First-principles data

r²SCAN run on Ba6ZnSnON [P2] finished: calculated band gap = 0.1 eV
HSE06 run on Zn3Ga4Ge3N10 [P1] finished: ΔH_f = -0.4 eV/atom
r2SCAN+U+rVV10 run on Y2CoHfO6 [P21/c] finished: maximum local magnetic moment = 2.61 Bohr magnetons, saturation magnetisation μ_0M_s = 0.00 T, energy gain of the FM state over the most stable alternative spin configuration = -2 meV per magnetic atom
r2SCAN+rVV10 run on KIr2ZnGe2 [P4/nmm] finished: calculated density = 7.99 g/cm^3, signed distance to the hull of all other phases (positive above) = 28 meV atom⁻¹, cohesive energy = 4.62 eV/atom, total density of states (TDOS) at E_F = 0.26 per eV per atom
HSE06 run on BaPb2As2 [R-3m] finished: isolated monolayer bandgap (HSE06) = 1.02 eV
vdW-DF3-opt2 run on PbSnS2 [Cm] finished: volume per atom = 25 Å³/atom
HSE06 run on MgZnSnIrSbO8 [P21] finished: calculated minimum direct band gap = 2.04 eV, calculated density = 7.07 g/cm^3, signed distance to the hull of all other phases (positive above) = 61 meV atom⁻¹
r²SCAN run on MnFe4Co2Al [Pmma], (001) facet finished: surface energy = 1.4 J/m2
r2SCAN+rVV10 run on BaBe2As2 [I4/mmm] finished: bulk modulus B = 66 GPa
r²SCAN run on Sc5Sb4Se [Immm], (010) facet finished: E_ad (intact H2, r2SCAN) = -0.18 eV
r²SCAN run on BaIrGe3 [Cmmm], neutral Ba vacancy (VBa), Ba-rich regime finished: energy of formation = 3.4 eV
r²SCAN run on Pb2IrO6 [P42/mnm] finished: calculated density = 9.88 g/cm^3, cohesive energy = 4.25 eV/atom, total density of states (TDOS) at E_F = 0.103 per eV per atom